First-principles data

When bis(ethylcyclopentadienyl)ruthenium adsorbed on a full inhibitor layer of (dimethylamino)trimethylsilane (bound by SiMe3(NMe2) → SiC5H14N* + ½ H2; 2.0 per nm²), less one molecule per cell, on bare Rh(111) (0.99 nm² cell) is calculated with r2SCAN+rVV10 (remark: crowded by its periodic images; r2SCAN+rVV10's magnetism here may be an artefact), the closest H···Rh contact, H of the molecule to Rh of the surface is 2.63 Å, the h(Ru) of the precursor above the uppermost heavy atom of the unperturbed layer is 0.5 Å and the adsorbate net charge from Bader analysis is -0.06 e.